Computed values

crystal & space group & case & functional & result \\
\hline
GaAl5N5P & #8 & - & DSH & calculated largest energy gap near the Fermi level 1.727 eV; calculated E_gap (HOMO-LUMO) 1.727 eV \\
V2IrRh5 & #38 & - & MS-B86bl & E_f -0.47 eV atom⁻¹ \\
AgCuAl2S4 (100) surface & #121 & film thickness 13.3 Å & PBEsol & EA 5.19 eV \\
CaPbTi2O6 & #38 & neutral O self-interstitial (O_i), 40-atom supercell & HISS & calculated largest energy gap near the Fermi level 4.122 eV; calculated E_gap (HOMO-LUMO) 4.122 eV \\